DFT results

[r²SCAN] Zn2PN3 (Cmc21), -2% uniaxial strain along [100]: static dielectric constant = 10.2
[r²SCAN] Al3GaSi2O10 (Pnn2): maximum zone-centre vibrational frequency of the computational cell = 1094 cm-1, ΔH_mix relative to Al2SiO5 (Pnnm) and Ga2SiO5 (Pnnm) = 1.660 meV/atom
[HSE06] Al3AsSb2 (Pmm2): calculated minimum direct band gap = 1.339 eV
[PET-OMat-S (machine-learned potential)] CrZrCN (R3m) (remark: not the ground state): mean atomic volume = 10.8 A^3/atom